Simulation summary

According to r2SCAN+rVV10, CaCuBi (space group P63/mmc) has a total magnetic moment per atom of 0.00 μ_B/atom. According to r2SCAN+rVV10, ordered K$_{0.5}$Li$_{0.5}$Sn (space group P$\bar{1}$) has a total magnetic moment per atom of 0.00 μ_B/atom. According to r2SCAN, Ca$_4$CdS$_5$ (space group R$\bar{3}$m) has a total magnetic moment per atom of 0.00 μ_B/atom. At the r2SCAN level, Hf6Cd4Tl2N3 (space group C2/m) shows a total magnetic moment per atom of 0.00 μ_B/atom. At the r2SCAN level, Sc$_3$O$_4$ (space group Cmcm) shows a total magnetic moment per atom of 0.00 μ_B/atom. At the r2SCAN level, Mg$_4$Zr$_5$ (space group P6$_3$/mmc) shows a total magnetic moment per atom of 0.00 μ_B/atom. At the r2SCAN level, LaYCuPO$_2$ (space group P6$_3$mc) shows a total magnetic moment per atom of 0.00 μ_B/atom. According to PBEsol, AlTi$_4$N$_3$ (space group P6$_3$/mmc) has a total magnetic moment per atom of 0.00 μ_B/atom. At the PBEsol level, Sc$_2$Zr$_{10}$Ga$_4$C$_7$Br (space group R$\bar{3}$m) shows a total magnetic moment per atom of 0.00 μ_B/atom. At the r2SCAN+rVV10 level, KNaCdTe2 (space group Cmc21) shows a total magnetic moment per atom of 0.00 μ_B/atom. According to HSEsol, CaAg$_{16}$In$_{15}$Se$_{16}$S$_{15}$At (space group P1) has a total magnetic moment per atom of 0.00 μ_B/atom. At the HSE06 level, alpha-MgH2 (space group P42/mnm) shows a total magnetic moment per atom of 0.00 μ_B/atom. According to HSE06, MgBeF$_4$ (space group I$\bar{4}$) has a total magnetic moment per atom of 0.00 μ_B/atom. At the r2SCAN level, BeAl$_2$SnN$_4$ (space group I$\bar{4}$2m) shows a total magnetic moment per atom of 0.00 μ_B/atom. At the PBEsol level, NbGe$_2$ (space group P6$_2$22) shows a total magnetic moment per atom of 0.00 μ_B/atom. At the r2SCAN level, Na$_3$Ca$_2$SbO$_6$ (space group Fddd) shows a total magnetic moment per atom of 0.00 μ_B/atom. At the r2SCAN level, CaCoSi2 (space group Pbcm) shows a total magnetic moment per atom of 0.00 μ_B/atom. According to r2SCAN+rVV10, Ba$_5$B$_3$N$_6$ (space group Im$\bar{3}$m) has a total magnetic moment per atom of 0.05 μ_B/atom. According to r2SCAN, RbTaMoO$_6$ (space group Ima2) has a total magnetic moment per atom of 0.00 μ_B/atom. At the r2SCAN level, NaCrTiO$_4$ (space group Pmmn) shows a total magnetic moment per atom of 0.00 μ_B/atom. According to r2SCAN+rVV10, W8SnBi (space group P4/mmm) has a total magnetic moment per atom of 0.00 μ_B/atom. At the r2SCAN+rVV10 level, BiPdTe (space group P6$_3$/mmc) shows a total magnetic moment per atom of 0.00 μ_B/atom. According to r2SCAN+rVV10, PoS (space group P42/mmc) has a total magnetic moment per atom of 0.00 μ_B/atom. At the HSE06 level, GaCrV$_2$O$_6$ (space group R3) shows a total magnetic moment per atom of 0.00 μ_B/atom.